DFT results

At the the study of adsorption in HSE06 (starting from r²SCAN's structures) level, the orthorhombic Mg$_{2}$Zn (110) surface in #72 shows a chlorine adsorption energy calculated with the HSE06 hybrid functional of -1.86 eV, a ΔE$_{ads}$(OH) at the HSE06 level of -1.45 eV and an atomic chlorine adsorption energy minus OH adsorption energy with the HSE06 hybrid functional of -0.41 eV.
In the lab, MoO2 (P21/c) shows a formation enthalpy of -588.9 kJ/mol (298 K). At the r2SCAN level, distorted rutile MoO$_{2}$ shows a formation energy of -2.07 eV atom⁻¹.
According to r2SCAN, Tl8HfMo6O24 in C2/m has a mass density of 6.63 g/cc, an E$_{hull}$ (compound itself excluded from the hull) of 0 meV/atom and a cohesive energy of the solid of 5.14 eV atom⁻¹.
According to r²SCAN+rVV10, the orthorhombic Hg$_{3}$CdSe$_{4}$ (110) surface in #31 has a surface energy γ of 0.27 J m⁻².
According to r2SCAN, hexagonal Ti$_{2}$ZnO in #194 has an atomic volume of 12.8 A^3/atom.
At the r2SCAN level, LiNi3O6 in C2/m shows a formation energy of -1.19 eV atom⁻¹.
According to r2SCAN, the hexagonal Ti$_{3}$W$_{2}$Si$_{3}$O (10$\bar{1}$2) surface in #193 has an E$_{vac}$ − E$_{F}$ of 4.46 eV.
At the RPBE level, the (101) surface of RuBi2 in Pnnm (slab: large) shows a hydrogen adsorption energy calculated with the RPBE functional of -0.22 eV, a sulfur adsorption energy calculated with the RPBE functional of -0.48 eV and a hydrogen adsorption energy minus sulfur adsorption energy calculated with the RPBE functional of 0.26 eV.